Computed values

Ce2TeI2 (space group R-3m, No. 166)
functional: PET-OMat-S (machine-learned potential)
remark: doubtful: it includes the strain energy of another functional's geometry
ΔE_f: -1.40 eV/atom